When a single Rh adatom on bare hexagonal La2O3(0001) (unreacted adsorbed state) is calculated with PBEsol (remark: the same calculation in r2SCAN+rVV10 missed its lab check), the binding energy against the free atom (positive if bound) is 3.11 eV. When a single Mg adatom on Si(100)-(2×1), with one H on each dimer atom (unreacted with the surface) is calculated with HSE06+D3(BJ)//r²SCAN+rVV10 (remark: the same calculation in r2SCAN+rVV10 missed its lab check; the intact adatom is only metastable), the binding energy against the free atom (positive if bound) is 0.46 eV. When a lone tin adatom on otherwise adsorbate-free β-Si3N4(0001) (unreacted adsorbed state) is calculated with HSE06+D3(BJ)//r²SCAN+rVV10 (remark: the same calculation in r2SCAN+rVV10 missed its lab check; the surface is metastable, as it has a lower form), the binding energy against the free atom (positive if bound) is 4.14 eV. We ran PBEsol on a single Sn adatom on monolayer 1T-HfS2 (unreacted with the surface) (remark: the same calculation in r2SCAN+rVV10 missed its lab check; the program warned about an electronic state) and found that its binding energy against the free atom (positive if bound) is 2.68 eV. We ran r²SCAN+rVV10 on a single Al adatom on bare TaC(100) (unreacted with the surface) (remark: this method missed its lab check) and found that its binding energy against the free atom (positive if bound) is 3.35 eV. We ran RPBE on a single Pt adatom on clean RuAl(110) (unreacted adsorbed state) (remark: the same calculation in r2SCAN+rVV10 missed its lab check) and found that its binding energy against the free atom (positive if bound) is 4.86 eV. We ran rev-vdW-DF2 on a single Bi atom adsorbed on monolayer 1T-SnS2 (unreacted adsorbed state) (remark: the same calculation in r2SCAN+rVV10 missed its lab check; the intact adatom is only metastable) and found that its binding energy against the free atom (positive if bound) is 1.41 eV. We ran PBEsol on a single Mg adatom on α-cristobalite SiO2(101) with 4.9 single silanols per nm² (unreacted with the surface) (remark: the same calculation in r2SCAN+rVV10 missed its lab check) and found that its binding energy against the free atom (positive if bound) is 0.19 eV.